Ta2Mo2CN (space group #10) / DFT-PBEsol / DOS near EF (about ±0.4 eV) 0.476 states/eV per atom
SnPbSTe (space group #6), 1/1 superlattice / MACE-MPA-0 (machine-learned potential) / Debye temperature from elastic constants 140.2 K
ZrTiWN3 (space group P3m1) / DFT-PBEsol / E_f -1.28 eV atom⁻¹
MgCl2, atomically thin sheet, parallel-stacked bilayer, Cl on top of Cl / PBE+D4 / EA 2.27 eV